| Crystal | Space group | System | Functional | Remark | Result |
|---|---|---|---|---|---|
| CaAl2O4 | P2_1/m, no. 11 | uniaxially strained by +2.4% along [100] | PBEsol | - | E(ε) − E(0) 6.841 meV per atom; applied uniaxial stress (σ > 0 for tension) 8.721 GPa |
| In2GaAlP4 | Cm, no. 8 | -3.6% (100) biaxial strain, out-of-plane dimension fixed | GFN1-xTB (tight binding) | - | E(ε) − E(0) 34.89 meV per atom; direction-averaged in-plane stress σ_ip (positive for tension) -7.063 GPa |
| CsSbCl6 | R-3, no. 148 | biaxial ε_∥ = -1.2%, (0001) plane | r2SCAN+D3(BJ)-ATM | - | E(ε) − E(0) 0.770 meV per atom; direction-averaged in-plane stress σ_ip (positive for tension) -0.372 GPa |
| MgIn2GeN4 | I-42m, no. 121 | biaxial ε_∥ = -1%, (100) plane | LDA | - | E(ε) − E(0) 1.668 meV per atom; direction-averaged in-plane stress σ_ip (positive for tension) -1.913 GPa |
| InAlSb2 | P3m1 | -2.25% biaxial strain in the (0001) plane | r²SCAN | - | E(ε) − E(0) 11.68 meV per atom; direction-averaged in-plane stress σ_ip (positive for tension) -2.669 GPa |
| chalcopyrite ZnSnN2 | - | biaxial ε_∥ = +1%, (001) plane | r2SCAN+D3(BJ) | - | E(ε) − E(0) 1.378 meV per atom; direction-averaged in-plane stress σ_ip (positive for tension) 1.636 GPa |
| Mn2AlB2 MAB phase | - | uniaxially strained by -2% along [100] | PET-OMat-S (machine-learned potential) | - | E(ε) − E(0) 4.578 meV per atom; applied uniaxial stress (σ > 0 for tension) -8.201 GPa |
| SiSn | Pmma | +3.6% biaxial strain in the (001) plane, other dimensions held | r²SCAN | - | E(ε) − E(0) 28.69 meV per atom; direction-averaged in-plane stress σ_ip (positive for tension) 4.382 GPa |
| Pb3CdTe4 | Pmmm, no. 47 | biaxial ε_∥ = +2%, (001) plane | BEEF-vdW | - | E(ε) − E(0) 5.819 meV per atom; direction-averaged in-plane stress σ_ip (positive for tension) 1.338 GPa |
| AgCNS | Pnnm, no. 58 | biaxial ε_∥ = -1.5%, (001) plane | LDA | - | E(ε) − E(0) 1.056 meV per atom; direction-averaged in-plane stress σ_ip (positive for tension) -0.635 GPa |
| kesterite Cu2ZnGeTe4 | - | uniaxially strained by +1% along [100] | PBEsol | - | E(ε) − E(0) 0.359 meV per atom; applied uniaxial stress (σ > 0 for tension) 0.448 GPa |
| CsPbBr3 | R-3c, no. 167 | biaxial ε_∥ = +3%, (0001) plane | MACE-MPA-0+D3(BJ) (machine-learned potential) | - | E(ε) − E(0) 7.534 meV per atom; direction-averaged in-plane stress σ_ip (positive for tension) 0.991 GPa |
| MnGaGe | P4/nmm, no. 129 | uniaxially strained by -0.8% along [100] | BEEF-vdW | doubtful | E(ε) − E(0) 0.333 meV per atom; applied uniaxial stress (σ > 0 for tension) -0.745 GPa |
| 2H-YCuO2 | - | biaxial ε_∥ = -1%, (0001) plane | r2SCAN+rVV10 | - | E(ε) − E(0) 1.942 meV per atom; direction-averaged in-plane stress σ_ip (positive for tension) -2.075 GPa |
| AgAlSe2 | P-4m2, no. 115 | biaxial ε_∥ = +2.4%, (001) plane | MACE-MPA-0+D3(BJ) (machine-learned potential) | - | E(ε) − E(0) 4.664 meV per atom; direction-averaged in-plane stress σ_ip (positive for tension) 1.268 GPa |
| cubic MgO2 | - | biaxial ε_∥ = -1%, (001) plane | PBEsol | - | E(ε) − E(0) 1.999 meV per atom; direction-averaged in-plane stress σ_ip (positive for tension) -3.031 GPa |
| ScGaAl2N4 | Pmm2, no. 25 | +2% (001) biaxial strain, out-of-plane dimension fixed | PET-OMAD-S (machine-learned potential) | - | E(ε) − E(0) 10.66 meV per atom; direction-averaged in-plane stress σ_ip (positive for tension) 7.079 GPa |
| BaSrCa2P2O | I4mm, no. 107 | uniaxially strained by +1% along [001] | TM | - | E(ε) − E(0) 0.608 meV per atom; applied uniaxial stress (σ > 0 for tension) 0.898 GPa |
| Rb2NaP | P63/mmc | -1.5% biaxial strain in the (0001) plane | PET-OMAD-S (machine-learned potential) | - | E(ε) − E(0) 1.570 meV per atom; direction-averaged in-plane stress σ_ip (positive for tension) -0.509 GPa |
| orthorhombic MgSiN2 | Pna2_1, no. 33 | uniaxially strained by -2.4% along [100] | PBEsol | - | E(ε) − E(0) 4.451 meV per atom; applied uniaxial stress (σ > 0 for tension) -5.457 GPa |
| Si2CN4 | Aea2, no. 41 | +2.4% [100] uniaxial strain, lateral dimensions fixed | PBEsol | - | E(ε) − E(0) 4.339 meV per atom; applied uniaxial stress (σ > 0 for tension) 4.442 GPa |
| Mg3BN3 | P4/mmm, no. 123 | uniaxially strained by +1.2% along [001] | PBEsol | - | E(ε) − E(0) 1.141 meV per atom; applied uniaxial stress (σ > 0 for tension) 2.980 GPa |
| Sc2FeRuIn2 | Amm2, no. 38 | uniaxially strained by +2.4% along [100] | r²SCAN | - | E(ε) − E(0) 5.132 meV per atom; applied uniaxial stress (σ > 0 for tension) 3.878 GPa |
| Al3B2P3As2 | R3m, no. 160 | biaxial ε_∥ = +0.75%, (0001) plane | MACE-MPA-0 (machine-learned potential) | - | E(ε) − E(0) 1.218 meV per atom; direction-averaged in-plane stress σ_ip (positive for tension) 1.439 GPa |
| CdCN2 | R-3m | +4.5% shear strain between [0001] and [11-20] | PET-OMat-S (machine-learned potential) | - | E(ε) − E(0) 1.502 meV per atom; stress in shear 0.736 GPa |
| InGa2Al2As5 | I-4m2, no. 119 | +3% [110] uniaxial strain, lateral dimensions fixed | SevenNet-0 (machine-learned potential) | - | E(ε) − E(0) 5.421 meV per atom; applied uniaxial stress (σ > 0 for tension) 2.302 GPa |
| TiAgB | Cmcm, no. 63 | biaxial ε_∥ = -1.2%, (100) plane | PBEsol | doubtful | E(ε) − E(0) 2.802 meV per atom |
| InGaAl2N4 | R3m, no. 160 | biaxial ε_∥ = -3.6%, (0001) plane | PBEsol | - | E(ε) − E(0) 41.03 meV per atom; direction-averaged in-plane stress σ_ip (positive for tension) -15.87 GPa |
| In2AlBAs4 | Amm2 | +0.75% biaxial strain in the (001) plane | r²SCAN | - | E(ε) − E(0) 0.863 meV per atom; direction-averaged in-plane stress σ_ip (positive for tension) 0.794 GPa |
| TaAs | I4_1md, no. 109 | uniaxially strained by +1% along [001] | r2SCAN+SOC | - | E(ε) − E(0) 1.003 meV per atom; applied uniaxial stress (σ > 0 for tension) 1.875 GPa |
| TaPtAl | F-43m, no. 216 | uniaxially strained by -2.4% along [110] | EAM (force field) | - | E(ε) − E(0) -12.46 meV per atom; applied uniaxial stress (σ > 0 for tension) 2.938 GPa |
| B3N2P | I-4m2, no. 119 | +4.5% [100] uniaxial strain, lateral dimensions fixed | PET-OMat-S (machine-learned potential) | - | E(ε) − E(0) 23.69 meV per atom; applied uniaxial stress (σ > 0 for tension) 20.79 GPa |